Computed values

* WCoP(001) surface [Pnma, no. 62], 13.4 Å slab: GGA-PBEsol surface energy 2.8 J m⁻²
* Ti2Zr [P6/mmm, no. 191]: GGA-PBEsol density of states within about 0.4 eV of the Fermi energy 1.140 states/eV per atom